compound, system, functional, remark, BE(Hf 4f7/2) relative to E_vac of the surface prior to adsorption (single-line experimental calibration) [eV]
amorphous HfO2 with 6.7 F atoms/nm², "surface Hf atom (bonded to 3 O and 3 F, and to S of the adsorbate; 2.7 Å below the adsorbate-free surface's top heavy atom) beside intact adsorbed EtSH, adsorbed at a surface density of 0.84 × 10¹⁴ per cm²", PBEsol ΔSCF on r2SCAN+rVV10 geometries, "its lab check passed, but had no case like this; one small patch, and a learned potential made the glass; the surface is metastable, as it has a lower form; its calibration, in a metal, may not carry over; less sure for a transition metal in a compound", 22.13